Calculated properties

crystal & space group & case & method & remark & Seebeck coefficient S at T = 300 K and doping concentration 1e+18 cm⁻³ [uV/K] & Seebeck coefficient S at T = 300 K and doping concentration 1e+19 cm⁻³ [uV/K] & Seebeck coefficient S at T = 300 K and doping concentration 1e+20 cm⁻³ [uV/K] & Seebeck coefficient S at T = 300 K and doping concentration 1e+21 cm⁻³ [uV/K] \\
\hline
half-Heusler BiCuMg & F-43m, cubic & free holes & r2SCAN+SOC & The undoped crystal's own electrons and holes change the coefficient by 10 μV/K or more up to 10²¹ per cm³ at 300 K, up to 10²¹ at 600 K and up to 10²¹ at 900 K, and the second set's often at heavier doping and lower temperature too. Those values, of which some even have their sign reversed, hang on the overlap, and on giving electrons and holes the same relaxation time. r2SCAN can close a real gap. HSE06 gives these bands no gap & -3 & -3 & -3 & 0 \\